First-principles data

Task: estimate the r2SCAN result for Ca2CdSb2 (Pnma).
Answer: computed band gap 0.76 eV

Q: What does r2SCAN give for a single sulfur impurity atom in HfAl₄C₄ (P3̄m1, trigonal)?
A: The heat of solution of S on C's site is -1.74 eV, the heat of solution of S on C's site at saturation is 0.36 eV and the change of volume by one atom of S on C's site is 11.1 Å³.

Q: What does r2SCAN+rVV10 give for the (210) surface plane of aragonite-type BaCO₃?
A: The surface energy is 0.58 J/m2.

Task: estimate the r2SCAN+rVV10 result for LiNi₂Cu₃ (Pmma, orthorhombic).
Answer: density 7.85 g/cm³, energy above competing phases 42 meV/atom, cohesive energy 3.93 eV/atom and states at Fermi level 0.62 per eV per atom